DFT results

* FeAl₁₂ (Im3̄): r²SCAN net magnetic moment 0.00 μB per atom
* BaCo₄N₂ (P1): r²SCAN (remark: the magnetic order is undecided) net magnetic moment 0.98 μB per atom
* Nb5B3 (P2/m): r²SCAN net magnetic moment 0.00 μB per atom
* Au₃IrOF₄ (P1̄): r²SCAN net magnetic moment 0.02 μB per atom
* half-Heusler TiNiGe: r²SCAN net magnetic moment 0.00 μB per atom
* Sc₃NbFe₄Co₂Be₂ (Cm): BEEF-vdW net magnetic moment 0.00 μB per atom
* Ca₅GeP₂ (Cmcm): r²SCAN net magnetic moment 0.00 μB per atom
* FeZrF7 (C2/c): r2SCAN+U+rVV10 net magnetic moment 0.00 μB per atom
* CuVMoI₆ (Fdd2): r2SCAN+U+rVV10 net magnetic moment 0.00 μB per atom
* CuMoO₄ (C2/c): r2SCAN+U net magnetic moment 0.00 μB per atom
* SrZrN₂ (P6₃/mmc): r²SCAN net magnetic moment 0.00 μB per atom
* MgZnScAlS₅ (P3m1): r²SCAN net magnetic moment 0.00 μB per atom
* YZn2 (Imma): r²SCAN net magnetic moment 0.00 μB per atom
* KSr₅Ti₄V₂N₁₂ (P4mm): GGA-PBEsol net magnetic moment 0.00 μB per atom
* LiGaH₄ (Pnma): r²SCAN net magnetic moment 0.00 μB per atom
* CrGe₄ (Im3̄m): r²SCAN net magnetic moment 0.00 μB per atom
* Mg2IrO4 (C2221): r²SCAN net magnetic moment 0.00 μB per atom
* HfV₂Co (Pmma): r²SCAN (remark: the magnetic order is undecided) net magnetic moment 0.00 μB per atom
* Cs₄TlCl₆ (P4/mnc): r2SCAN+rVV10 net magnetic moment 0.00 μB per atom
* Co₅NiPt₂ (P4/mmm): r²SCAN net magnetic moment 1.42 μB per atom
* DyMn₂Co₃ (P6/mmm): r²SCAN (remark: 4f moments left out) net magnetic moment 1.86 μB per atom
* VSiO3 (Cmcm): r2SCAN+U net magnetic moment 0.00 μB per atom
* Fe₃Rh₄Cd (Im3̄m): r²SCAN net magnetic moment 1.68 μB per atom
* DyZr3N2 (P21/c): r²SCAN (remark: 4f moments left out) net magnetic moment 0.00 μB per atom